Simulation summary

Within DFT (r2SCAN), Janus monolayer Si2SeTe of SnS type with Si–Se in the top sublayer and Si–Te in the bottom sublayer (in a form with the cell's two metals shifted opposite ways, on the polar form's lattice) (remark: not checked against measurements; the gap closes away from the polar form, so it's sensitive to the k-mesh) is found to have an E − E_polar of 325.29 meV per 4-atom cell. Within DFT (LDA), a monolayer of SnTe isostructural with SnS (at +2% strain along the armchair axis with the other axis held, in a form that is relaxed from a start with the two planes slid opposite ways, and the metals close together between the chalcogens, on the polar form's lattice) (remark: not checked against measurements) is found to have an E − E_polar of 229.68 meV per 4-atom cell. monolayer SiGeSeTe adopting the SnS structure, with Si and Te located above Ge and Se (lowest form kept from a search in a 2×2 cell, on the polar form's lattice, space group Pm) was studied in r2SCAN+rVV10 (remark: not checked against measurements; the gap closes away from the polar form, so it's sensitive to the k-mesh; only roughly relaxed, and may have returned to the polar or another known form), where its E − E_polar equals 0.00 meV per 4-atom cell. Within r2SCAN+rVV10, Janus monolayer Sn2SeTe of SnS type with Sn–Se in the top sublayer and Sn–Te in the bottom sublayer (with no polar displacement, on the polar form's lattice) (remark: not checked against measurements) is found to have an E − E_polar of 101.63 meV per 4-atom cell. an SnS-type monolayer of GeSe (at +2% strain along the armchair axis with the other axis held, in a form that is relaxed from a start with the two planes slid opposite ways, and the metals close together between the chalcogens, on the polar form's lattice) was studied in DFT-PBEsol (remark: not checked against measurements; the gap closes, so it's sensitive to the k-mesh), where its E − E_polar equals 74.55 meV per 4-atom cell. Within DFT (r2SCAN), monolayer SnSiSSe adopting the SnS structure, with Si and S located above Sn and Se (in a form with the cell's two metals shifted opposite ways, on the polar form's lattice) (remark: not checked against measurements; the gap closes away from the polar form, so it's sensitive to the k-mesh) is found to have an E − E_polar of 223.81 meV per 4-atom cell. monolayer SnGeSSe adopting the SnS structure, with Ge and Se located above Sn and S (with no polar displacement, on the polar form's lattice) was studied in DFT (LDA) (remark: not checked against measurements), where its E − E_polar equals 17.78 meV per 4-atom cell. monolayer SnSiSeTe adopting the SnS structure, with Si and Te located above Sn and Se (paraelectric phase, fully relaxed) was studied in r2SCAN+rVV10 (remark: not checked against measurements; the gap closes away from the polar form, so it's sensitive to the k-mesh), where its E − E_polar equals 68.24 meV per 4-atom cell. Within DFT-PBEsol, a monolayer of GeS isostructural with SnS (at +1% biaxial strain, in a form that is relaxed from a start with the two planes slid opposite ways, and the metals close together between the chalcogens, on the polar form's lattice) (remark: not checked against measurements) is found to have an E − E_polar of 73.83 meV per 4-atom cell. Within DFT (LDA), a Janus monolayer of SnS-type PbGeS2 with the GeS half above and the PbS half below (in a form that is relaxed from a start with the two planes slid opposite ways, and the metals close together between the chalcogens, on the polar form's lattice) (remark: not checked against measurements) is found to have an E − E_polar of 387.32 meV per 4-atom cell. Within DFT (LDA), a Janus monolayer of SnS-type SnGeSe2 with the GeSe half above and the SnSe half below (paraelectric phase, fully relaxed) (remark: not checked against measurements) is found to have an E − E_polar of 32.30 meV per 4-atom cell. monolayer SnGeSeTe adopting the SnS structure, with Ge and Se located above Sn and Te (with no polar displacement, on the polar form's lattice) was studied in DFT (LDA) (remark: not checked against measurements; the gap closes away from the polar form, so it's sensitive to the k-mesh), where its E − E_polar equals 166.05 meV per 4-atom cell. Janus monolayer Pb2STe of SnS type with Pb–S in the top sublayer and Pb–Te in the bottom sublayer (zigzag-polarized form, at the polar phase's lattice) was studied in r2SCAN+rVV10 (remark: not checked against measurements), where its E − E_polar equals 39.22 meV per 4-atom cell.